Compound & Symmetry & Method & Remark & Highest zone-center phonon [cm-1] \\
\hline
Nb-V-Pt compound Nb$_3$V$_3$Pt$_2$ & No. 155 & PBEsol & without LO-TO splitting & 289 \\
W-Ru compound WRu$_5$ & No. 189 & PBEsol & without LO-TO splitting & 245 \\
Ta2PtAl3 & P63/mmc & PBEsol & without LO-TO splitting & 544 \\
Ga-Al compound Ga$_8$Al$_3$ & No. 12 & PBEsol & without LO-TO splitting & 224 \\